We ran Stillinger-Weber (force field) on Cd3Te2Se [Cmc21] and found that its atomic volume is 31.7 A^3/atom.